First-principles data

When the reaction O-[C3H9Si]* + ZrCl4 → O-ZrCl3* + [C3H9Si]Cl at a full inhibitor layer of (dimethylamino)trimethylsilane (bound by SiMe3(NMe2) + H* → SiC3H9* + C2H7N; 2.5 per nm²) on amorphous HfO$_{2}$ surface with an OH density of 6.7 nm⁻² (supercell area 1.19 nm², p$_{gas}$ = 10 Pa) is calculated with transition-state theory on r²SCAN+rVV10 (remark: not checked against measurements; one patch of a glass that a learned potential made; with estimated vibrations), the log10 of the net rate per site in s⁻¹, ignoring competing reactions (150 °C) is -2.4, the log10 of the net rate per site in s⁻¹, ignoring competing reactions (250 °C) is -2.1 and the log10 of the net rate per site in s⁻¹, ignoring competing reactions (350 °C) is -2.0.